First-principles data

We ran r2SCAN ΔSCF on r2SCAN+rVV10 geometries on a P atom (bonded to 2 Si and 2 Ti of the surface) of reacted PCl3 (split into P (on Si and Ti) and 3 × Cl (on Ti)) on clean (001)-oriented C54 TiSi₂ surface (at a coverage of 0.64/nm²) (remark: not checked against measurements; the thin slab distorts; the surface is metastable, as it has a lower form; other products may be lower) and found that its core-level P 2p3/2 binding-energy shift (relative to P bonded to 3 Cl in gaseous PCl3, after adding the adsorbate-free surface's work function) is -7.68 eV, its initial-state part of the P 2p3/2 shift (relative to P bonded to 3 Cl in gaseous PCl3, after adding the adsorbate-free surface's work function) is -4.19 eV and its final-state (screening) part of the P 2p3/2 shift (relative to P bonded to 3 Cl in gaseous PCl3, after adding the adsorbate-free surface's work function) is -3.49 eV.

When the reaction in water of the OH⁻ anion with the silicon nitride model compound Si(NH₂)₂(OH)-NHSiH₃ to break the Si–N bond (associative pathway, 4 additional explicit waters, etchant concentration 1 mol/L) is calculated with LC-ωPBE-D3(BJ)/SMD//B3LYP-D4 (remark: this method missed its lab check; the change with temperature is unreliable; ωB97M-V's Si-N barriers are far below those from measured etch rates), the log10 of the Eyring rate per bond in s⁻¹ (80 °C, 1 mol/L of etchant) is 3.3.

When an O atom (bonded to 3 In and 1 Zn at 2.01 to 2.29 Å) in amorphous InGaZnO_x (In/Ga/Zn molar ratio 3/2/1) (pristine, quenched model 6) is calculated with r2SCAN with semicore states (remark: such values missed their lab check; a learned potential made the glass), the quadrupole coupling C_Q of ¹⁷O is 1.40 MHz.

We ran r²SCAN on an O atom (bonded to 2 In and 2 Zn; 3.37 Å from the defect) at an O vacancy with one H 2.0 Å away (charge -1; as H on metal; the missing O was bonded to 1 In, 1 Ga and 1 Zn; the metals nearest to the vacant site are Zn at 1.6 Å, Ga at 1.7 Å, In at 2.3 Å, Zn at 3.4 Å and In at 3.4 Å) in amorphous InGaZnO_x (In/Ga/Zn molar ratio 5/1/6) (remark: not checked against measurements; a learned potential made the glass; it may ionize in a larger cell; metals trap two of the electrons, and in HSE06 such forms are almost never as stable as charge +1; without the cell's charged background, about 0.2 eV higher per unit of positive charge; with the core hole its sign may differ) and found that its initial-state O 1s binding-energy shift (relative to its element's mean in the defect-free film) is 0.36 eV and its initial-state O 1s binding-energy shift (relative to the same atom without the defect) is -0.03 eV.

When Ir impurity in nickel monoaluminide (NiAl) in Pm3̄m (Δμi ≤ 0 and vacancy E_f ≥ 0 as the only bounds on the rich limits, no limits from other compounds) is calculated with optB86b-vdW on r2SCAN geometries (remark: the same calculation in r2SCAN missed its lab check), the equilibrium activation energy of diffusion by Ni vacancies, from its most stable site (Ni-rich) is 4.27 eV and the equilibrium activation energy of diffusion by Ni vacancies, from its most stable site (Al-rich) is 3.21 eV.

When the gas-phase dissociation LaCl3(NMe3)⁺ (in loosely held pieces) → LaCl3 + NMe3⁺ is calculated with ωB97M-V//ωB97X-D3(BJ) (remark: not checked against measurements), the dissociation energy at 0 K is 0.67 eV.

We ran r2SCAN+rVV10 on Zn_5 cluster on the clean GaAs(110) surface (most favorable adsorption geometry found, cluster unreacted with the surface) (remark: this method missed its lab check; may include a change of the surface itself; the flat form isn't level) and found that its energy to detach one atom as an isolated adatom is 0.14 eV.

We ran r²SCAN on N segregated to the coincidence interface between Cu(001) and TiN(001) (interfacial solute density of one atom per 0.83 nm², 13:9 surface cells in coincidence at 33.7°, TiN side strained by 1.5% and 1.5%) (remark: not checked against measurements; an idealized interface, with no sites tried inside the TiN) and found that its free-surface segregation energy from an interstitial site in bulk Cu (negative if bound) (solute on the TiN fracture surface) is -1.04 eV.

When a surface N atom (bonded to 3 Ga, and to Ge of the adsorbate; level with the adsorbate-free surface's top heavy atom) beside reacted GeH4 (split into GeH3 (on N) and H (on Ga)) on clean GaN(101̄0) surface (at a coverage of 1.01/nm²) is calculated with r2SCAN on r2SCAN+rVV10 geometries (remark: other products may be lower), the Bader charge of N (ground state) is -1.59 e and the Bader charge of N (with the core hole, counting its charge) is -1.34 e.

We ran rev-vdW-DF2 + harmonic transition-state theory on inward diffusion of H at the ferromagnetic Co(0001) surface (the most weakly bound atom of an adsorbed layer of 10.5 H atoms/nm² (5 per cell), with the others left on the surface, from its most stable site on the surface to that up to 2.15 Å deep, no tunneling) (remark: not checked against measurements) and found that its log10 of the rate constant in s⁻¹ (200 °C) is 3.9, its log10 of the rate constant in s⁻¹ (300 °C) is 5.5 and its log10 of the rate constant in s⁻¹ (400 °C) is 6.7.

We ran optB86b-vdW on r2SCAN geometries on vacancy-assisted rhodium migration in AlTiN₂ in I4₁/amd (ordered compound, not a random alloy, X_N–V_N pair (X = migrating atom)) (remark: not checked against measurements; activation energies built on it missed their lab check) and found that its migration barrier (in all three dimensions) is 3.60 eV and its top of the highest hop in which the guest moves (above the lowest guest-vacancy pair) is 0.96 eV.

When gaseous SiH2F2 (name: difluorosilane) is calculated with binary-encounter-Bethe (BEB) theory on G0W0 levels//ωB97X-D3(BJ) (remark: not checked against measurements), the electron-impact ionization rate coefficient (Maxwellian electrons, kT = 2 eV) is 2.3e-17 m³/s, the electron-impact ionization rate coefficient (Maxwellian electrons, kT = 3 eV) is 3.4e-16 m³/s, the electron-impact ionization rate coefficient (Maxwellian electrons, kT = 5 eV) is 3.5e-15 m³/s and the electron-impact ionization rate coefficient (Maxwellian electrons, kT = 10 eV) is 2.6e-14 m³/s.

When chromium on the silicon site in zinc-blende SiGe (an ordered alloy, charge -1, spin 3/2, about C3v symmetry, nucleus: Si with 4 Ge at 2.40 to 2.41 Å, 3.91 Å from the atom with the most spin, mean of 6 alike) is calculated with HSE06 (remark: may be spin-contaminated; the isotropic part lacks core polarization), the principal ²⁹Si hyperfine value (smallest in size) is -2.60 MHz, the principal ²⁹Si hyperfine value (middle in size) is -3.51 MHz and the principal ²⁹Si hyperfine value (largest in size) is -4.13 MHz.

When gaseous Pt(OH)(acac) (name: (acetylacetonato)(hydroxo)platinum) is calculated with binary-encounter-Bethe (BEB) theory on G0W0 levels//ωB97X-D3(BJ) (remark: not checked against measurements), the total electron-impact ionization cross section at 10 eV is 0.562 Å², the total electron-impact ionization cross section at 12 eV is 1.85 Å², the total electron-impact ionization cross section at 15 eV is 4.30 Å², the total electron-impact ionization cross section at 20 eV is 9.48 Å², the total electron-impact ionization cross section at 30 eV is 17.0 Å² and the total electron-impact ionization cross section at 50 eV is 23.5 Å².

We ran r2SCAN on HSE06 geometries on a defect pair of fluorine on the oxygen site and lanthanum on the hafnium site in hafnium zirconate (HfZrO₄) in Pc (polar orthorhombic phase, Hf and Zr in alternate (001) planes, charge -1, spin 1/2, on the O site with 1 Hf and 2 Zr at a mean 2.11 Å, about C1 symmetry, nucleus: O with 2 Zr at 2.14 to 2.15 Å and 2 Hf at 2.14 to 2.19 Å, 2.15 Å from the atom with the most spin) and found that its quadrupole coupling eQVzz/h of ¹⁷O is -0.81 MHz and its net spin on the atom (in its Voronoi cell) is 0.085 electrons.

When a defect pair of yttrium on the lanthanum site and the oxygen self-interstitial in hexagonal lanthanum sesquioxide (charge -1, spin 1/2, about Cs symmetry, nucleus: Y with 7 O at 2.17 to 3.03 Å, part of the defect, 2.17 Å from the atom with the most spin) is calculated with HSE06 (remark: this charge is never the stable one; the isotropic part lacks core polarization), the principal ⁸⁹Y hyperfine value (smallest in size) is 0.10 MHz, the principal ⁸⁹Y hyperfine value (middle in size) is 2.64 MHz and the principal ⁸⁹Y hyperfine value (largest in size) is 2.79 MHz.

When the reaction CH2* → CH* + H* (decomposition of an adsorbed fragment; the group's H moves to a surface Ge atom that is two bonds from its site) bridging the two atoms of one dimer (Ge and Ge) on clean Ge(001)-(2×1) apart from the reaction site (lateral cell area of 2.56 nm²) is calculated with HSE06-D3(BJ)//r2SCAN+rVV10 (remark: not checked against measurements; the initial surface has a lower form; the surface rearranged as it relaxed), the reaction energy (to the product, at the best site found) is 0.77 eV.

When an O vacancy with 2 N in place of 2 O beside it near the interface of amorphous Al2O3 on β-Ga2O3(-201) (1.1 Å deep, β-Ga₂O₃ side of interface 1) is calculated with HISS (remark: one site in one model; the same calculation in HSE06 missed its lab check), the transition level above valence band of β-Ga2O3 (0/-2) is 4.00 eV.

When gold on the aluminum site in sapphire (aluminum(III) oxide) (spin magnetic moments of 0 and 1 μB in charge states +2 and +1, respectively) is calculated with r²SCAN, the mass-weighted displacement ΔQ between the charge states (+2/+1) is 1.51 amu^½ Å and the largest displacement of an atom between the charge states (+2/+1) is 0.15 Å.

We ran HSE06 on a defect pair of a gallium substitutional and a tin substitutional in elemental silicon (Si) (minimum-energy configuration at every charge state) (remark: one charge would lose its carrier to a band) and found that its transition level above valence band (+1/0) is -0.10 eV, its pressure coefficient of the transition level's height above the valence band (+1/0) is -3 meV/GPa and its pressure coefficient of the transition level's depth below the conduction band (+1/0) is -15 meV/GPa.

When the aqueous cleavage of the Ge-Si bond of GeH2-Si on an edge of a ten-atom cage cut from silicon and capped with H, as on a (100) face, with Si elsewhere (a cluster model of SiGe) by water (3 further explicit waters, in pure water, direct path with no adduct) is calculated with ωB97M-V/SMD//B3LYP-D4 (remark: this method missed its lab check; rough, as its top isn't a saddle; ωB97M-V's barriers for Ge and SiGe are far above those from measured etch rates), the Gibbs energy barrier at 25 °C (largest rise from the reactants or any minimum reached first) is 172.8 kJ/mol and the log10 of the Eyring rate per bond in s⁻¹ (25 °C, in pure water) is -17.5.

We ran ωB97M-V with measured sublimation enthalpies and rev-vdW-DF2's formation energy of the solid on the reaction 1/2 [ScI3]2(g) + 5/2 SiH3N(CH3)2(g) → ScSi(s) + 5/2 CH3NCH2(g) + 3/2 SiI2(g) + 5 H2(g) (remark: this method missed its lab check) and found that its reaction enthalpy at 298 K is 6.52 eV.

When an F atom (bonded to Ta, and to Si of the surface) of intact adsorbed TaF5 on bare NiSi(010), in the setting Pnma, whose b is the shortest axis (coverage 0.89 per nm²) is calculated with PBEsol ΔSCF on r2SCAN+rVV10 geometries (remark: not checked against measurements; the thin slab distorts; the surface is metastable, as it has a lower form; partly dissociated, with a bond stretched by over 18%; at best metastable, as a reacted form is lower), the core-level F 1s binding-energy shift (relative to F bonded to Ta in gaseous TaF5, a mean over 5 such atoms, after adding the adsorbate-free surface's work function) is -2.27 eV.

We ran HSE06-D3(BJ)//r2SCAN+rVV10 on the reaction Sc* + 3 F* + 2 CF3COOH(g) → Sc vacancy + ScF(CF3COO)2(g) + 2 HF(g) at a top Sc atom (originally bonded to 5 F) on 5-coordinated surface site of ScF₃ (100) (A = 1.62 nm² per surface cell) (remark: r2SCAN+rVV10 missed its lab check on which materials etch; includes a rearrangement of the surface; the vacancy's form may be peculiar to r2SCAN+rVV10) and found that its overall reaction energy per atom removed is 5.37 eV.